Calculated properties

[r2SCAN] PtCoP (space group F-43m): enthalpy of formation = -0.41 eV per atom